HSE06+D3 run on SeS (space group P1), at 1.5 GPa finished: lattice parameter along the a axis = 4.258 Å, cell parameter along the b axis = 4.320 Å, lattice constant c = 9.251 Å, mass per unit volume = 3.685 g/cm^3, avg. NN distance rNN = 2.149 Å, shortest Se nearest-neighbour distance = 2.204 Å; vs measured: SeS (phase not stated) at ambient pressure: density = 3.2 g/cm³
MACE-MPA-0 (machine-learned potential) run on Ta4Mo3 (space group C2/m), +0.5% (001) biaxial strain finished: energy difference ΔE with respect to the unstrained lattice = 1.027 meV per atom, mean in-plane stress (negative in compression) = 1.920 GPa
r²SCAN run on Ag4C4N4Te3S (space group Pm), +4.5% biaxial strain in the (001) plane (remark: doubtful) finished: extinction coefficient k at 589 nm = 0.021
GGA-PBEsol run on HfPd5 (space group Cmmm) finished: calculated band gap = 0.00 eV